{"compound": "RhIr", "space_group": "#123", "method": "r2SCAN meta-GGA", "average DOS within approximately ±0.4 eV of the Fermi level [states/eV per atom]": 1.124}
{"compound": "Fe2Sn", "space_group": "Cmmm", "method": "DFT (PBEsol)", "average DOS within approximately ±0.4 eV of the Fermi level [states/eV per atom]": 1.053, "maximum local spin moment [μB]": 1.744}
{"compound": "WSi3C4", "space_group": "#156", "system": "+0.75% isotropic strain within the (0001) plane", "method": "DFT (PBE)", "average DOS within approximately ±0.4 eV of the Fermi level [states/eV per atom]": 0.195, "E_strain [meV/atom]": 1.900, "average in-plane stress (tensile positive) [GPa]": 3.680}
{"compound": "ordered Ni2Ge0.75Si0.25", "space_group": "#187", "method": "LAK", "average DOS within approximately ±0.4 eV of the Fermi level [states/eV per atom]": 0.527}
{"compound": "W3Ti3C5", "space_group": "#8", "system": "+2.4% isotropic strain within the (001) plane", "method": "r2SCAN meta-GGA", "average DOS within approximately ±0.4 eV of the Fermi level [states/eV per atom]": 0.362}
{"compound": "MoNbSe2S2", "space_group": "#156", "system": "ordering with P3m1 symmetry, 10% of pairs unlike", "method": "r2SCAN+D3(BJ)-ATM+SOC", "average DOS within approximately ±0.4 eV of the Fermi level [states/eV per atom]": 0.368}
{"compound": "Al8C3Sn3", "space_group": "C2/m", "method": "r2SCAN meta-GGA", "average DOS within approximately ±0.4 eV of the Fermi level [states/eV per atom]": 0.225}
{"compound": "Al2Ta3Ti3C4", "space_group": "#164", "method": "r2SCAN meta-GGA", "average DOS within approximately ±0.4 eV of the Fermi level [states/eV per atom]": 0.299}
{"compound": "FeSnGe", "space_group": "#46", "system": "moments aligned ferromagnetically", "method": "r2SCAN meta-GGA", "average DOS within approximately ±0.4 eV of the Fermi level [states/eV per atom]": 0.446, "spin polarization around the Fermi energy [%]": -11.80, "maximum local spin moment [μB]": 2.235}
{"compound": "TaNb7C8", "space_group": "Fmm2", "method": "DFT (PBE)", "average DOS within approximately ±0.4 eV of the Fermi level [states/eV per atom]": 0.740}
{"compound": "BiO2", "space_group": "Fm-3m", "method": "r2SCAN+rVV10", "average DOS within approximately ±0.4 eV of the Fermi level [states/eV per atom]": 0.549}
{"compound": "Ti4Co7Ge6", "space_group": "Im-3m", "system": "at 3 GPa", "method": "DFT (PBE)", "average DOS within approximately ±0.4 eV of the Fermi level [states/eV per atom]": 0.650}
{"compound": "NbTiCrN3", "space_group": "#164", "method": "DFT (PBEsol)", "average DOS within approximately ±0.4 eV of the Fermi level [states/eV per atom]": 0.465, "spin polarization around the Fermi energy [%]": 1.73, "maximum local spin moment [μB]": 2.137}
{"compound": "PtSeTe", "space_group": "#156", "system": "ordering with P3m1 symmetry, 100% of pairs unlike", "method": "optB88-vdW", "average DOS within approximately ±0.4 eV of the Fermi level [states/eV per atom]": 0.321}
{"compound": "Sn3MoS8", "space_group": "#166", "method": "DFT (PBE)", "average DOS within approximately ±0.4 eV of the Fermi level [states/eV per atom]": 0.476}
{"compound": "MoTiS2Se2", "space_group": "#156", "system": "uniaxially strained by +0.5% along [11-20]", "method": "GFN1-xTB (tight binding)", "remark": "doubtful: it relaxed to a cell whose proportions differ from the given one's by over 8%", "average DOS within approximately ±0.4 eV of the Fermi level [states/eV per atom]": 0.456, "E_strain [meV/atom]": 0.214, "stress along the uniaxial loading direction (positive for tension) [GPa]": 0.541}
{"compound": "Ba3Hf2Te7", "space_group": "I4/mmm", "method": "DFT (PBE)", "average DOS within approximately ±0.4 eV of the Fermi level [states/eV per atom]": 0.156}
{"compound": "VMo2WS8", "space_group": "#187", "method": "PBE+D3(BJ)", "average DOS within approximately ±0.4 eV of the Fermi level [states/eV per atom]": 0.158, "spin polarization around the Fermi energy [%]": -22.44, "maximum local spin moment [μB]": 0.727}
{"compound": "VCoSi", "space_group": "Pnma", "system": "-1% biaxial strain in the (100) plane", "method": "RPBE", "average DOS within approximately ±0.4 eV of the Fermi level [states/eV per atom]": 0.757}
{"compound": "CoLaS3", "space_group": "#160", "system": "at p = 4.5 GPa", "method": "BLYP", "remark": "doubtful", "average DOS within approximately ±0.4 eV of the Fermi level [states/eV per atom]": 0.670}
{"compound": "AlTiNbC", "space_group": "#186", "method": "DFT (PBE)", "average DOS within approximately ±0.4 eV of the Fermi level [states/eV per atom]": 0.352}
{"compound": "NbSSe", "space_group": "#164", "system": "ordering with P-3m1 symmetry, 15% of pairs unlike", "method": "PBE+D3(BJ)", "remark": "doubtful", "average DOS within approximately ±0.4 eV of the Fermi level [states/eV per atom]": 0.704}
{"compound": "ZrMoN2", "space_group": "P3m1", "system": "+3.38% shear strain between [0001] and [1-100]", "method": "DFT (PBEsol)", "average DOS within approximately ±0.4 eV of the Fermi level [states/eV per atom]": 0.408, "E_strain [meV/atom]": 8.761, "shearing stress (τ) [GPa]": 7.470}
{"compound": "Re2Mo2SeTe7", "space_group": "Pm", "method": "r2SCAN+SOC", "average DOS within approximately ±0.4 eV of the Fermi level [states/eV per atom]": 0.417}
{"compound": "WHfN2", "space_group": "#174", "system": "+2.25% isotropic strain within the (0001) plane", "method": "DFT (PBEsol)", "average DOS within approximately ±0.4 eV of the Fermi level [states/eV per atom]": 0.165, "E_strain [meV/atom]": 22.32, "average in-plane stress (tensile positive) [GPa]": 13.66}
{"compound": "Hf2Ta5C7", "space_group": "I4/mmm", "method": "DFT (PBE)", "average DOS within approximately ±0.4 eV of the Fermi level [states/eV per atom]": 0.290}
{"compound": "Re3VZrHf", "space_group": "#186", "system": "+3% isotropic strain within the (0001) plane", "method": "DFT (PBE)", "average DOS within approximately ±0.4 eV of the Fermi level [states/eV per atom]": 0.784, "E_strain [meV/atom]": 35.67, "average in-plane stress (tensile positive) [GPa]": 10.73}
{"compound": "Al5Cu4Ni3", "space_group": "#35", "method": "DFT (PBEsol)", "average DOS within approximately ±0.4 eV of the Fermi level [states/eV per atom]": 0.456}
{"compound": "MoW2O9", "space_group": "#123", "system": "at p = 7.5 GPa", "method": "DFT (PBE)", "average DOS within approximately ±0.4 eV of the Fermi level [states/eV per atom]": 0.092}
{"compound": "ZrNbRu2Si2", "space_group": "Pm", "system": "at 6 GPa", "method": "r2SCAN meta-GGA", "average DOS within approximately ±0.4 eV of the Fermi level [states/eV per atom]": 0.559}
{"compound": "Nb4Ti4Si5Ge3", "space_group": "#6", "system": "uniaxially strained by -0.75% along [100]", "method": "revTPSS", "average DOS within approximately ±0.4 eV of the Fermi level [states/eV per atom]": 0.533}
{"compound": "L10 PdMn", "method": "rSCAN", "average DOS within approximately ±0.4 eV of the Fermi level [states/eV per atom]": 0.349, "maximum local spin moment [μB]": 3.999, "experiment": "PdMn (CuAuI type, P4/mmm): ordered moment 4.4 μB (for Mn, 298 K, neutron diffraction)"}